| formula | system | functional | remark | result |
|---|---|---|---|---|
| amorphous Si3N4 with 4.3 NH2 and 4.3 NH per nm² | reaction RuO4 → RuO4* (in which the surface's Si-N bond parts) at a full inhibitor layer of trichloro(propyl)silane (bound by Si(nPr)Cl3 + H* → SiC3H7Cl2* + HCl; 2.6 per nm²), less one molecule per cell,, 1.16 nm² cell, gas at 10 Pa | transition-state theory on rev-vdW-DF2//r2SCAN+rVV10 | not checked against measurements; a structure isn't fully relaxed; from a constrained structure, not a true saddle; its edge-sharing tetrahedra may be unusually reactive; its electronic state is in doubt; one patch of a glass that a learned potential made; the final products' energy is unknown; the slab has a lower form; with estimated vibrations | log10 of the net rate per site in s⁻¹, ignoring competing reactions (150 °C) -37.6; log10 of the net rate per site in s⁻¹, ignoring competing reactions (250 °C) -30.2; log10 of the net rate per site in s⁻¹, ignoring competing reactions (350 °C) -25.2 |
| methylated amorphous SiO2 (a model of SiOCH), with 2.8 Si-CH3 and 1.4 OH per nm², carrying the product of O-H* + RuCp2 → O-Ru(C5H5)* + CpH | reaction Ru(C5H5)* + H2 → RuH(C5H5)* + H* (with that H on an atom that held the fragment), at a gas pressure of 10 Pa, in a 1.45 nm² simulation cell | transition-state theory on HSE06-D3(BJ)//r2SCAN+rVV10 | not checked against measurements; one patch of a glass that a learned potential made; the product can fall back, so it assumes a further step that takes 1 s; the slab may have a lower form | log10 of the net rate per site in s⁻¹, ignoring competing reactions (150 °C) -14.9; log10 of the net rate per site in s⁻¹, ignoring competing reactions (250 °C) -14.0; log10 of the net rate per site in s⁻¹, ignoring competing reactions (350 °C) -13.4; log10 of the net rate per site in s⁻¹, ignoring competing reactions (450 °C) -12.9 |
| clean tungsten (110) surface | reaction C5H13O2Si* + H2 → C5H14O2Si + H* at a full inhibitor layer of trimethoxy(propyl)silane (bound by Si(nPr)(OMe)3 → SiC5H13O2* + CH2O* + ½ H2; 2.0 per nm²), at a gas pressure of 10 Pa, in a 1.48 nm² simulation cell | transition-state theory on rev-vdW-DF2//r2SCAN+rVV10 | r2SCAN+rVV10 missed its lab check on layers' densities and losses; a higher saddle may lie on the way; the loss may only thin the layer; the reference surface relaxed to a lower form | log10 of the net rate per site in s⁻¹, ignoring competing reactions (150 °C) -4.7; log10 of the net rate per site in s⁻¹, ignoring competing reactions (250 °C) -0.9; log10 of the net rate per site in s⁻¹, ignoring competing reactions (350 °C) 0.9; log10 of the net rate per site in s⁻¹, ignoring competing reactions (450 °C) 1.7 |
| amorphous MoO3, OH coverage 4.1 nm⁻² (native MoOx model) | reaction [C4H9O3P]H* + MoO2Cl2 → [C4H9O3P]MoO2Cl* + HCl at a full inhibitor layer of butylphosphonic acid (bound by BuPO3H2 + OH* → PC4H10O3* + H2O; 3.4 per nm²), at a gas pressure of 10 Pa, in a 1.46 nm² simulation cell | transition-state theory on HSE06-D3(BJ)//r2SCAN+rVV10 | not checked against measurements; a chelated product may be lower; from a constrained structure, not a true saddle; one patch of a glass that a learned potential made; with estimated vibrations | log10 of the net rate per site in s⁻¹, ignoring competing reactions (250 °C) 1.6; log10 of the net rate per site in s⁻¹, ignoring competing reactions (400 °C) 1.0; log10 of the net rate per site in s⁻¹, ignoring competing reactions (550 °C) 0.7 |
| clean copper (111) surface | reaction SiH2I2 → SiHI2* + H*, at a gas pressure of 10 Pa, in a 0.88 nm² simulation cell | transition-state theory on optB88-vdW//r2SCAN+rVV10 | r2SCAN+rVV10 missed its lab check on sticking probabilities; assumes that the H is carried off; the adsorbed molecule has a nearly broken bond; with estimated vibrations | log10 of the net rate per site in s⁻¹, ignoring competing reactions (150 °C) -1.3; log10 of the net rate per site in s⁻¹, ignoring competing reactions (250 °C) 1.5; log10 of the net rate per site in s⁻¹, ignoring competing reactions (350 °C) 3.3; log10 of the net rate per site in s⁻¹, ignoring competing reactions (450 °C) 4.0 |
| bare TiN(100) slab | reaction MoOCl4 → MoOCl3* + Cl* at a full inhibitor layer of aniline (bound by aniline → C6H6N* + ½ H2; 4.5 per nm²), less one molecule per cell,, at a gas pressure of 10 Pa, in a 1.78 nm² simulation cell | transition-state theory on optB88-vdW//r2SCAN+rVV10 | not checked against measurements; the product can fall back, so it assumes a further step that takes 1 s; with estimated vibrations | log10 of the net rate per site in s⁻¹, ignoring competing reactions (250 °C) -4.9; log10 of the net rate per site in s⁻¹, ignoring competing reactions (400 °C) -3.7; log10 of the net rate per site in s⁻¹, ignoring competing reactions (550 °C) -2.9 |
| clean ruthenium (0001) surface | reaction Hf(OiPr)4 → C12H27HfO4* + H* (by C-H scission; Hf(OiPr)4 = tetraisopropoxohafnium) at a full inhibitor layer of (dimethylamino)trimethylsilane (bound by SiMe3(NMe2) → SiC5H14N* + ½ H2; 1.9 per nm²), less one molecule per cell,, at a gas pressure of 10 Pa, in a 1.57 nm² simulation cell | transition-state theory on optB88-vdW//r2SCAN+rVV10 | not checked against measurements; assumes that the H is carried off; with estimated vibrations | log10 of the net rate per site in s⁻¹, ignoring competing reactions (150 °C) 3.1; log10 of the net rate per site in s⁻¹, ignoring competing reactions (250 °C) 4.0; log10 of the net rate per site in s⁻¹, ignoring competing reactions (350 °C) 4.0 |
| amorphous Al2O3 surface bearing 7.2 OH groups per nm² | reaction SiMe2(C2H4CF3)(NMe2) → SiMe2(C2H4CF3)* + NMe2* (SiMe2(C2H4CF3)(NMe2) = (dimethylamino)dimethyl(3,3,3-trifluoropropyl)silane), at a gas pressure of 10 Pa, in a 1.11 nm² simulation cell | transition-state theory on HSE06-D3(BJ)//r2SCAN+rVV10 | r2SCAN+rVV10 missed its lab check on sticking probabilities; crowded by its periodic images; one patch of a glass that a learned potential made; other bonds change too; the product can fall back, so it assumes a further step that takes 1 s; the slab has a lower form; with estimated vibrations | log10 of the net rate per site in s⁻¹, ignoring competing reactions (150 °C) -20.1; log10 of the net rate per site in s⁻¹, ignoring competing reactions (250 °C) -19.8; log10 of the net rate per site in s⁻¹, ignoring competing reactions (350 °C) -19.6; log10 of the net rate per site in s⁻¹, ignoring competing reactions (450 °C) -19.5 |
| Si(100)-(2×1), with one H on each dimer atom | reaction Si-H* + Ru(tmm)(CO)3 → Si-Ru(CO)3(tmm·H)* (Ru(tmm)(CO)3 = tricarbonyl(trimethylenemethane)ruthenium) at a full inhibitor layer of butylphosphonic acid (bound by BuPO3H2 + H* → PC4H10O3* + H2; 5.1 per nm²), 1.18 nm² cell, gas at 10 Pa | transition-state theory on optB88-vdW//r2SCAN+rVV10 | not checked against measurements; a surface atom is drawn up, over an unknown barrier; from a constrained structure, not a true saddle; its electronic state is in doubt; other bonds change too; the final products' energy is unknown; with estimated vibrations | log10 of the net rate per site in s⁻¹, ignoring competing reactions (150 °C) -62.5; log10 of the net rate per site in s⁻¹, ignoring competing reactions (250 °C) -50.4; log10 of the net rate per site in s⁻¹, ignoring competing reactions (350 °C) -42.2 |
| amorphous HfO2 surface bearing 6.7 OH groups per nm² | reaction OH* + BuNH2 → C4H10N* + H2O (BuNH2 = butylamine), at a gas pressure of 10 Pa, in a 1.19 nm² simulation cell | transition-state theory on rev-vdW-DF2//r2SCAN+rVV10 | this method missed its lab check on sticking probabilities; one patch of a glass that a learned potential made | log10 of the net rate per site in s⁻¹, ignoring competing reactions (150 °C) -3.7; log10 of the net rate per site in s⁻¹, ignoring competing reactions (250 °C) -2.0; log10 of the net rate per site in s⁻¹, ignoring competing reactions (350 °C) -1.3; log10 of the net rate per site in s⁻¹, ignoring competing reactions (450 °C) -0.8 |
| amorphous TiO2 surface bearing 4.1 OH groups per nm² | reaction O-H* + MoO2Cl2 → O-MoO2Cl* + HCl at a full inhibitor layer of trimethoxy(propyl)silane (bound by Si(nPr)(OMe)3 + H* → SiC5H13O2* + CH4O; 2.0 per nm²), less one molecule per cell,, at a gas pressure of 10 Pa, in a 1.46 nm² simulation cell | transition-state theory on HSE06-D3(BJ)//r2SCAN+rVV10 | not checked against measurements; one patch of a glass that a learned potential made; with estimated vibrations | log10 of the net rate per site in s⁻¹, ignoring competing reactions (250 °C) 2.0; log10 of the net rate per site in s⁻¹, ignoring competing reactions (400 °C) 2.1; log10 of the net rate per site in s⁻¹, ignoring competing reactions (550 °C) 1.6 |